crystal, space group, case, theory, remark, result
"(100) surface of molybdenum, initially bare, with 1.3 sulfur atoms added per square nanometer", -, "recoil ejection of Mo from the surface, single MD trajectory, 7.485 eV outward normal recoil of Mo (9 Mo-Mo, 1 Mo-S surface bonds, depth 1.42 Å below the top atom), cell area 0.79 nm², 0 K", r²SCAN molecular dynamics, -, greatest force pulling the Mo back 3.89 eV/Å; rise of the Mo at the greatest force 0.65 Å; angle of its flight from the normal (as the Mo comes clear) 20 degrees; kinetic energy of its lateral motion (as the Mo comes clear) 0.04 eV; kinetic energy of the slab (as the Mo comes clear) 0.51 eV; largest displacement in the slab (as the Mo comes clear) 0.46 Å
cassiterite (tin dioxide), -, "substitutional Hg on the Sn site, total magnetic moment 1 μB for q = -1 and 0 μB for q = -2", DD-r²SCAN, -, mass-weighted displacement ΔQ between the charge states (-1/-2) 1.67 amu^½ Å; largest displacement of an atom between the charge states (-1/-2) 0.13 Å
non-crystalline In–Ga–Zn oxide with [In]:[Ga]:[Zn] = 10:1:1, -, "O atom (bonded to 4 In; 3.76 Å from the defect) at an O vacancy (charge +2; the missing O was bonded to 2 In and 1 Zn; nearest metals Zn at 2.2 Å, In at 2.3 Å, In at 2.9 Å, Ga at 3.0 Å and In at 3.6 Å)", LAK on r²SCAN geometries, such values missed their lab check; a learned potential made the glass, quadrupole coupling C_Q of ¹⁷O 1.97 MHz
β-gallium oxide, C2/m, "substitutional Ta on the Ga site, 6-fold O-coordinated Ga site, mean distance 2.00 Å, total magnetic moment 0 μB for q = +2 and 1 μB for q = +1", HSE06, the host also self-traps holes; such values missed their lab check, emission width at 0 K (hole capture at charge +1) 0.56 eV
Si-C bond cleavage of the SiF₃-CH₂Cl cluster by F⁻ in aqueous solution (pristine or plasma-exposed low-k film model), -, "3 extra explicit H2O, [etchant] = 1 M, associative pathway", ωB97M-V/C-PCM//B3LYP-D4, this method missed its lab check, "Gibbs energy barrier at 25 °C (largest rise from the reactants or any minimum reached first) 110.2 kJ/mol; log10 of the Eyring rate per bond in s⁻¹ (25 °C, 1 mol/L of etchant) -6.5"
β-Si₃N₄(0001) surface with 6.0 NH₂ and 6.0 NH groups per nm², -, "etch step (*N)2(*NH)Si(NH2) + HCl(g) + H2O(g) → (*N)2(*NH)SiCl + H2O(g) + NH3(g) (HCl replacing NH2, with H2O as the proton's relay), 1.50 nm² supercell", RPBE//r²SCAN+rVV10, r2SCAN+rVV10 missed its lab check on barriers; a higher saddle may lie on the way; the saddle covers only a later part of the step; the saddle covers only part of the step, reverse barrier (from the adsorbed products) 1.73 eV
interstitial oxygen close to the interface of m-ZrO₂(001) with amorphous SiO₂, -, "3.6 Å into the monoclinic ZrO2 from interface 1, bonded to 1 O + 3 Zr at charge +2, bonded to 3 Zr at charge -2", HSE06, one site in one model; the defect moves or rebonds away from this site; its depth differs with its charge; this method missed its lab check, transition level above valence band of monoclinic ZrO2 (+2/0) 1.48 eV; transition level below conduction band of monoclinic ZrO2 (+2/0) 3.73 eV; transition level above valence band of amorphous SiO2 (+2/0) 2.04 eV; transition level below conduction band of amorphous SiO2 (+2/0) 5.43 eV
F-terminated Si(100)-(2×1) (one F per dimer atom), -, "etch step F(g) → F (on the site's own Si), with the surface's Si-Si parted (the first reaction of F• near the Si-Si dimer bond of (*Si)2(*SiF)SiF; biaxially strained by -2%), cell area 1.14 nm²", r²SCAN+rVV10, -, length of the new Si-F bond in the product 1.60 Å
hexagonal RuTiP, P6̄2m, "single-crystalline, (101̄0) top surface, in-plane current with I ⟂ [0001], specularity parameter p = 0 at all surfaces", RPBE + a Boltzmann size-effect model, not checked against measurements; its bulk resistivity comes from a calculation that missed its lab check; the phonons aren't converged; the lattice has imaginary phonons at 295 K in one or more functionals; the mean free path is too short for Boltzmann transport to be reliable, thin-film resistivity at 295 K (5 nm thick) 825 μΩ cm; thin-film resistivity at 295 K (10 nm thick) 812 μΩ cm; thin-film resistivity at 295 K (20 nm thick) 806 μΩ cm
polar orthorhombic HfO₂ (space group Pca2_1) with 6.25% of the cations replaced by Gd and 3.12% of the anions replaced by F, -, "σ = 0, one Hf₃₀Gd₂O₆₂F₂ SQS supercell, coherent polarization reversal with polar/spacer layer exchange", r²SCAN+rVV10, not checked against measurements, "energy of the reversed state relative to the start, with the dopants left in place 31.4 meV per formula unit; spontaneous polarization (half the charge switched along c) 50.5 μC/cm²"
a-InGaZnO₄ (6.9 OH/nm²), -, "N atom (in C4H12N2Zr; bonded to 2 C and Zr) of the adsorbed product of the step O-H* + O-Zr(NMe2)3* → (O)2Zr(NMe2)2* + HNMe2 (earlier: Zr(NMe2)4 binds at O-H and loses NMe2 as HNMe2), coverage 0.86 × 10¹⁴ cm⁻²", r²SCAN+rVV10, "one small patch, and a learned potential made the glass; the surface is metastable, as it has a lower form; the product may have lower forms", bond length N-C 1.45 Å; bond length N-Zr 2.04 Å; height above the adsorbate-free surface's top heavy atom 1.3 Å
Ge (germanium), -, "Cd on a lattice site, at the measured lattice, charge 0, spin 1, about C3v symmetry, nucleus: Ge with 4 Ge at 2.45 Å, 6.12 Å from the atom with the most spin, mean of 6 alike", PBEsol on HSE06 geometries, probably depends on the cell's size; sensitive to the k-mesh; the isotropic part lacks core polarization, isotropic ⁷³Ge hyperfine coupling a -0.41 MHz; axial ⁷³Ge hyperfine coupling b (A∥ = a + 2b) -0.54 MHz